DFT results

Within DFT-PBEsol, the (11-20) surface plane of rhombohedral BaPtZnIn (R3m) (6.7-Å-thick slab) is found to have a DOS near EF (about ±0.2 eV) of 0.456 states/eV per atom.
The (100) surface plane of tetragonal CaIr2SiGe (I4mm) (8.2-Å-thick slab) was studied in v2-sregTM, where its vacuum work function equals 4.27 eV.